Q: What does r2SCAN meta-GGA give for a Ga atom (bonded to 4 O; 3.73 Å from the defect) at an O vacancy (charge +2; the missing O was bonded to 1 In and 2 Ga; nearest metals In at 2.4 Å, Ga at 2.9 Å, In at 3.3 Å, Ga at 3.4 Å and Ga at 3.5 Å) in amorphous InGaO_x (In/Ga = 1/1) (remark: not checked against measurements; a learned potential made the glass; includes a lasting rearrangement of the glass; without the cell's charged background, about 0.2 eV higher per unit of positive charge; with the core hole its sign may differ)?
A: The initial-state Ga 1s binding energy relative to the average for gallium in the defect-free film is -0.21 eV and the change in the atom's initial-state Ga 1s binding energy on introducing the defect is -0.10 eV.

Task: estimate the r2SCAN ΔSCF result for an iridium interstitial defect (Ir_i) in α-quartz SiO2 in P3221 (charge +3, atom: O with 2 Si at 1.71 to 1.72 Å and 1 Ir at 2.14 Å, 2.1 Å from the defect) (remark: such values missed their lab check).
Answer: initial-state contribution to the O 1s core-level shift relative to the perfect crystal 4.66 eV

Q: What does r2SCAN molecular dynamics give for one impact of a neutral 25 eV Xe atom on Cl:Si0.5Ge0.5(100)-2×1 with one terminal Cl on each of the two atoms of every dimer (polar angle 0°, aim 0.1 Å from highest Si, trajectory clearing Cl at 1.9 Å above the top by 0.64 Å and Si at the top by 0.10 Å, T_slab = 0 K, depth origin at the host's highest atom, positive downward) (remark: one trajectory, not a mean)?
A: The projectile kinetic energy at 1.3 fs is 25.02 eV, the projectile kinetic energy at 11.6 fs is 24.98 eV, the projectile kinetic energy at 22.3 fs is 24.41 eV, the projectile kinetic energy at 33.4 fs is 21.11 eV, the projectile kinetic energy at 43.3 fs is 14.33 eV and the projectile kinetic energy at 46.2 fs is 12.48 eV.

Q: What does HSE06 hybrid DFT give for Cr on Ge's site in rutile GeO2 in P42/mnm (charge -1, spin 3/2, about D2h symmetry, nucleus: O with 3 Ge at 1.86 to 1.92 Å, 3.46 Å from the atom with the most spin, mean of 4 alike)?
A: The ¹⁷O isotropic hyperfine coupling constant is -0.99 MHz, the ¹⁷O anisotropic HFCC A_aniso (A∥ = A_iso + 2A_aniso) is -0.26 MHz, the e²qQ/h for ¹⁷O is 7.95 MHz, the asymmetry parameter η is 0.02, the net spin within the atom's Voronoi cell is 0.002 electrons and the N_p↑ − N_p↓ in the atom's PAW sphere is 0.001 electrons.